DFT results

Within r²SCAN, Co at the Σ3 (111)[1-10] symmetric tilt grain boundary in bcc Nb (substituting for Nb 2.9 Å from the boundary plane, one solute atom per 0.76 nm²) (remark: this method missed its lab check; a lower structure of the clean boundary exists) is found to have a dopant or impurity segregation energy, bulk Nb substitutional site as zero (negative if trapped) of 0.29 eV. Na on B's site in BN (F-43m) (charge +1, 3 unpaired electrons, no free-carrier scattering, 1e20 defects/cm³) was studied in PBEsol (partly with r²SCAN force constants) + T-matrix and Boltzmann transport (remark: the same calculation in r2SCAN missed its lab check on dopants that give free carriers; the defect's scattering is probably a little low; leaves out scattering by the defect's spin or reorientation; from a small supercell, whose images affect the defect strongly), where its mean defect-induced phonon scattering rate at 3 THz equals 2.3 ns⁻¹, its mean defect-induced phonon scattering rate at 4 THz equals 23 ns⁻¹, its mean defect-induced phonon scattering rate at 6 THz equals 470 ns⁻¹, its mean defect-induced phonon scattering rate at 8 THz equals 72 ns⁻¹, its mean defect-induced phonon scattering rate at 12 THz equals 81 ns⁻¹ and its mean defect-induced phonon scattering rate at 16 THz equals 130 ns⁻¹. Within HSE06-D3(BJ)//r²SCAN+rVV10, the reaction O-H* + HfCp(NMe2)3 → O-Hf(C5H5)(NMe2)2* + HNMe2 (HfCp(NMe2)3 = (cyclopentadienyl)tris(dimethylamido)hafnium) at a full inhibitor layer of butanethiol (bound by BuSH + OH* → C4H9S* + H2O; 3.3 per nm²), less one molecule per cell, on amorphous HfO2 film surface with an areal OH density of 6.7/nm² (supercell area of 1.19 nm²) (remark: not checked against measurements; one patch of a glass that a learned potential made) is found to have a reaction energy with the products still adsorbed, referenced to the separated reactants of -1.19 eV. Within harmonic transition-state theory on rev-vdW-DF2, dissociation of adsorbed SiClF2 into SiF2* and Cl* on Si-terminated TaSi2(10-12) (remark: this method missed its lab check on barriers) is found to have a 200 °C forward rate constant, log10(k/s⁻¹) of 10.1, a 300 °C forward rate constant, log10(k/s⁻¹) of 10.5, a 400 °C forward rate constant, log10(k/s⁻¹) of 10.8 and a log10(k_rev/s⁻¹) at 300 °C, per site at unit coverages of 9.2. Within r²SCAN+rVV10, a surface Ru atom (bonded to 2 H and 9 Ru, and to O of the adsorbate; level with the adsorbate-free surface's top heavy atom; one of 2 alike) beside reacted Co(CO)3(NO) (turned into C3HCoNO4 (with H from the slab, on H and Ru)) on Ru(0001) with 1 ML of H in fcc sites (surface coverage 0.99 nm⁻²) (remark: other products may be lower) is found to have a minimum Ru–H bond length of 1.88 Å, a longest Ru-H bond distance of 1.90 Å, a Ru-Ru bond length (min) of 2.57 Å, a length of the longest ruthenium–ruthenium bond of 2.77 Å and a ruthenium–oxygen bond distance to the adsorbate of 2.21 Å. Within r²SCAN + T-matrix and Boltzmann transport, the Li interstitial in w-aluminum nitride (direction-averaged, q = +1, n_def = 1e20 cm⁻³, carrier-phonon scattering not included) (remark: this method missed its lab check on dopants that give free carriers; the defect's scattering is probably a little low) is found to have a 300 K lattice thermal conductivity with phonon MFPs boundary-limited to 20 nm of 30.5 W m⁻¹ K⁻¹, a 300 K lattice thermal conductivity with phonon MFPs boundary-limited to 100 nm of 71.7 W m⁻¹ K⁻¹ and a 300 K lattice thermal conductivity with phonon MFPs boundary-limited to 1000 nm of 148 W m⁻¹ K⁻¹. Within B3LYP-D4/C-PCM, the first transition state in the aqueous cleavage of the In-O bond of In(OH)2(H2O)-OSi(OH)3 (a cluster model of a silicate of In) by HF (3 further explicit waters, etchant at 1 mol/L, a path on which the metal first binds the new group; at this point: In-F forms) is found to have a distance between the central In and the leaving O of 2.056 Å, an imaginary-mode frequency ν_i (magnitude) of 114 cm⁻¹, an incipient In–F bond length of 2.762 Å and a bond angle between the attacking and departing groups of 82 °. atomic H adsorbed on Al-terminated θ-CuAl2(001) precovered with 10.9 O per nm² (A = 1.46 nm²) was studied in optB88-vdW//rev-vdW-DF2 (remark: the same calculation in rev-vdW-DF2 missed its lab check on clean surfaces; the surface itself rearranges; the layer has a lower arrangement that the search missed; may include a further rebuilding of the surface), where its E_f [reference species: H2(g)] equals -0.30 eV and its ΔΔE_ads vs. clean surface (positive = weaker binding) equals -0.16 eV.